[r²SCAN] amorphous In-Ga-Zn oxide (In:Ga:Zn = 2:1:1), In atom (bonded to 5 O; 3.36 Å from the defect) at interstitial H (charge -1; as a hydroxyl; nearest metals Zn at 2.4 Å, Zn at 2.4 Å, Ga at 2.8 Å, In at 2.9 Å and Ga at 3.0 Å) (remark: not checked against measurements; a learned potential made the glass; it may ionize in a larger cell; metals trap two of the electrons, and in HSE06 such forms are almost never as stable as charge +1; without the cell's charged background, about 0.2 eV higher per unit of positive charge; with the core hole its sign may differ): initial-state In 1s core-level shift (CLS) from the mean In binding energy in the defect-free film = -0.33 eV, initial-state In 1s core-level shift (CLS) from the same atom's binding energy in the pristine structure = -0.10 eV
[PBE0-D3(BJ) on r2SCAN+rVV10 geometries] amorphous Y2Si2O7, reaction Si-O + NH3 → Si-NH2 + H-O of one molecule with one Si-O bond, lowest found in a search over such bonds (remark: barely checked against measurements; a learned potential made the glass; probably about 0.2 eV too low, to judge by coupled cluster on molecules; the search is unsure in glasses with a metal; the attacked bond doesn't fully break): energy of the transition state with respect to the separated reactants (free molecule and glass) = 0.35 eV
[r2SCAN + T-matrix] m-HfO₂, vacancy on the O sublattice, three-coordinate oxygen site, defect charge +2 (remark: not checked against measurements; the defect's scattering is probably a little low; a charged defect's resonance can depend on the cell's size; the host's anharmonic force constants fit less well than usual; a lower structure may have been missed; this charge state may not be the stable one): lowest resonance frequency in phonon scattering from the phase shifts, including broad resonances = 5.3 THz
[ωB97M-V/SMD//B3LYP-D4] HO₂⁻ cleavage of the Si–N bond in Si(OH)₂F–NHSiH₃ (Si3N4 cluster model) in aqueous solution, without O–O bond scission, associative pathway, 3 additional explicit waters, etchant concentration 1 mol/L (remark: this method missed its lab check; ωB97M-V's Si-N barriers are far below those from measured etch rates): activation free energy at 25 °C (largest rise from the reactants or any earlier minimum) = 37.8 kJ/mol, log₁₀(k_TST/s⁻¹) per bond (25 °C, [etchant] = 1 M) = 6.2, decimal logarithm of the second-order Eyring rate coefficient per bond in dm³ mol⁻¹ s⁻¹ at 25 °C and infinite dilution = 9.8
[PBE0-D3(BJ)/SMD//B3LYP-D4] aqueous cleavage of the Ge-Ge bond of Ge(OGeH₃)₂(GeH₃)-GeH₃ (a cluster model of germanium under its native oxide) by HF₂⁻, adduct-free direct pathway, 1 M etchant, 3 added explicit waters (remark: this method missed its lab check): free energy of the pre-reaction complex with respect to the isolated reactants at 25 °C = 24.3 kJ/mol, relative Gibbs free energy of INT1 vs. separated reactants (bond cleaved, new group bound to the central atom, 25 °C) = 113.1 kJ/mol, ΔG(TS2, Ge–F formation + H transfer) vs. separated reactants at 25 °C = 125.8 kJ/mol, relative free energy of the bond-cleaved second intermediate bearing a new group on its center (25 °C, sum of isolated reactants set to zero) = 122.2 kJ/mol, G_rel of the product complex (25 °C, reference: infinitely separated reactants) = 20.0 kJ/mol
[r²SCAN] a Ge dangling bond (backed by three Ge) near the interface of HfO2 on Ge(001), 0.6 Å into the Ge from interface 1, the upper (001) face of Ge against HfO2, total charge 0, reaction: Ge-H → H in one of that atom's back bonds (remark: one path at one site in one model; the bonds that change differ from those named; not checked against measurements): energy of the transition state relative to the neutral passivated site alone = 0.42 eV, energy of the final state relative to the neutral passivated site alone = 0.29 eV
[ωB97M-V/SMD//B3LYP-D4] aqueous cleavage of the Ge-Ge bond of Ge(OGeH3)2(GeH3)-GeH3 (a cluster model of germanium under its native oxide) by F⁻, adduct-free direct pathway, 1 M etchant, 3 added explicit waters (remark: this method missed its lab check; no saddle was found, so a constrained structure stands in for it; in ωB97M-V/SMD it lies below a neighboring minimum, so is no barrier from that side): free energy of the second transition state (formation of the Ge–O bond) relative to the isolated reactants at 25 °C = 105.6 kJ/mol
[ωB97X-D3(BJ)] gaseous YH(tBu)2⁻, doublet, rearranged, anion of: bis(tert-butyl)hydridoyttrium: zero-point energy = 6.580 eV
[RPBE] NiSi2 (Fm-3m), Co on Ni's site near Ni on Si's site (remark: not checked against measurements; the real crystal may never be dilute in its defects; probably only metastable against splitting into two defects): E_f − E_f(Co_Si) = -0.81 eV
[r2SCAN on HSE06 geometries] w-AlN, Zr(Al)–C(N) pair, charge +1, spin 1/2, about C3v symmetry, nucleus: Al with 4 N at 1.89 Å, 4.26 Å from the atom with the most spin, mean of 6 alike (remark: the isotropic part lacks core polarization): ²⁷Al isotropic hyperfine coupling constant = 0.22 MHz, b(²⁷Al) = (A∥ − A_iso)/2 = 0.58 MHz
[r2SCAN on HSE06 geometries] baddeleyite (ZrO₂), La(Zr)–Ga(Zr) pair, charge -1, spin 1/2, about C1 symmetry, nucleus: Zr with 7 O at 2.02 to 2.34 Å, 2.14 Å from the atom with the most spin (remark: this charge is never the stable one): quadrupolar coupling constant of ⁹¹Zr = -27.9 MHz, spin density integrated over the atom's Voronoi cell = -0.002 electrons
[r²SCAN] amorphous InGaZnO4 of low density (5.24 g/cm³), O atom (bonded to 1 In and 2 Ga; 3.25 Å from the defect) at an O vacancy with one H 3.9 Å away (charge -1; as H on metal; the missing O was bonded to 2 In and 1 Ga; the metals nearest to the vacant site are In at 1.6 Å, In at 2.0 Å, In at 2.9 Å, In at 3.5 Å and Ga at 3.5 Å) (remark: not checked against measurements; a learned potential made the glass; metals trap two of the electrons, and in HSE06 such forms are almost never as stable as charge +1; without the cell's charged background, about 0.2 eV higher per unit of positive charge; with the core hole its sign may differ): initial-state O 1s core-level shift (CLS) from the mean O binding energy in the defect-free film = 0.26 eV, initial-state O 1s core-level shift (CLS) from the same atom's binding energy in the pristine structure = -0.06 eV